Q: What does DFT (r2SCAN) give for a neutral Hf vacancy (V_Hf) in Al1 Au1 Hf1 (P31m) (27-atom supercell)?
A: The density of states within about 0.4 eV of the Fermi level is 0.391 states/eV per atom.

Task: estimate the DFT (r2SCAN) result for the (010) surface of MgAu3Zn4 (C2/m) (7.3 Å film).
Answer: mean distance to the nearest neighbour 2.611 Å, distance between the film's outermost nuclei 6.222 Å and shortest distance between two atoms 2.566 Å

Task: estimate the optB86b-vdW result for Si replacing P (Si_P) in Fe2 O7 P2 (C2/m) (1 in every 6 substituted) (remark: doubtful: it includes the strain energy of another functional's geometry).
Answer: substitution energy -2.0 eV

Task: estimate the vdW-DF-cx result for H6 Hf1 K2 (P6̄2m).
Answer: computed widest gap near the Fermi level 3.850 eV and computed gap between filled and empty levels 3.850 eV

Q: What does DFT (r2SCAN) give for Sb replacing Sn (Sb_Sn) in a sheet of Ge1 Se4 Sn1 (x_Sb = 16.7%)?
A: The work function is 5.5 eV.

Task: estimate the DFT-PBEsol result for Al1 As2 Ga3 P2 (Cmm2).
Answer: computed widest gap near the Fermi level 1.165 eV and computed gap between filled and empty levels 1.165 eV

Q: What does DFT (r2SCAN) give for the (110) surface of half-Heusler TaCoSn (F-43m) (4.2 Å film)?
A: The mean distance to the nearest neighbour is 2.403 Å, the distance between the film's outermost nuclei is 2.701 Å and the shortest distance between two atoms is 2.273 Å.

Task: estimate the SevenNet-l3i5 (machine-learned potential) result for the (100) surface of Ca2MgPd2 (Immm) (4.3 Å film).
Answer: surface energy 0.6 J/m2

Q: What does hybrid DFT (HSE06) give for the (110) surface of MgPdAuZn (F-43m) (11.1 Å film)?
A: The work function is 4.3 eV.

Task: estimate the r2SCAN+D3(BJ)-ATM+SOC result for Ga1 La2 N3(001) (C2/c) (11.9 Å thick film).
Answer: surface energy 1.5 J/m2

Task: estimate the DFT (LDA) result for neutral antisite Se on the Hg sublattice (Se_Hg) in Cd2 Hg2 Se1 Te3 (Amm2) (32-atom supercell, referenced to the pure elements) (remark: doubtful: it includes the strain energy of another functional's geometry).
Answer: formation energy 1.4 eV

Q: What does DFT-PBEsol give for Ni replacing Au (Ni_Au) (next to 1 Au, 4 Bi, 4 Cu and 1 Sn) in Au2 Bi1 Cu2 Sn1 (I4mm) (1 in every 10 substituted)?
A: The density of states within about 0.4 eV of the Fermi level is 0.344 states/eV per atom.

Q: What does vdW-DF-cx give for Br10 Cs1 Rb1 Sn4 (I422) (remark: doubtful)?
A: The electron effective mass is 0.42 m_e.

Task: estimate the DFT (r2SCAN) result for a neutral Mg vacancy (V_Mg) in Cl3 Mg1 Rb1 (P6₃/mmc) (40-atom supercell).
Answer: mean outward shift of the defect site's first shell of neighbours 0.077 Å and largest shift of a host atom 0.148 Å

Q: What does DFT-PBEsol give for arsenopyrite-type RhSb₂?
A: The formation energy is -0.5 eV/atom.

Q: What does PBEsol+DMFT give for a neutral Hf vacancy (site 3 of 3) in Hf3VC2As2 (P3m1) (32-atom cell)?
A: The largest lasting moment of a d shell in the paramagnet is 0.282 μB and the largest instantaneous moment of a d shell is 1.842 μB.